{"compound": "Hg2Te3Zn", "space_group": "C2", "method": "GGA-PBE", "remark": "doubtful", "mean electronic relative permittivity": 12.94, "long-wavelength refractive index (mean over directions)": 3.597}
{"compound": "MgZn3O4", "space_group": "P3m1", "system": "+1.5% uniaxial strain along [0001]", "method": "GGA-PBEsol", "remark": "doubtful", "mean electronic relative permittivity": 4.521}
{"compound": "Al2GeSiO7", "space_group": "Cm", "method": "r2SCAN+D3(BJ)-ATM", "mean electronic relative permittivity": 3.000, "long-wavelength refractive index (mean over directions)": 1.732}
{"compound": "GaMgN4ScSn", "space_group": "Pm", "system": "+3.6% biaxial strain in (100), no Poisson relaxation", "method": "GGA-PBEsol", "remark": "doubtful", "mean electronic relative permittivity": 6.743}
{"compound": "SnS2", "space_group": "Fd-3m", "system": "+2% uniaxial strain along [110]", "method": "GGA-PBEsol", "remark": "doubtful", "mean electronic relative permittivity": 7.286, "long-wavelength refractive index (mean over directions)": 2.699, "experiment": "unstrained SnS2 (P-3m1): electronic permittivity 7.6 (in the basal plane, infrared reflectivity), refractive index 2.16 (along c)"}
{"compound": "HfO8Zr3", "space_group": "P-43m", "method": "GGA-PBEsol", "mean electronic relative permittivity": 5.555, "long-wavelength refractive index (mean over directions)": 2.357, "birefringence (extraordinary less ordinary index)": 0.000}
{"compound": "InGa5P6", "space_group": "Cm", "method": "GGA-PBE", "remark": "doubtful", "mean electronic relative permittivity": 10.88, "long-wavelength refractive index (mean over directions)": 3.298}
{"compound": "AgBaNaSe4Sn", "space_group": "C2", "system": "at a pressure of 1 GPa", "method": "GGA-PBE", "remark": "doubtful", "mean electronic relative permittivity": 6.957, "long-wavelength refractive index (mean over directions)": 2.638}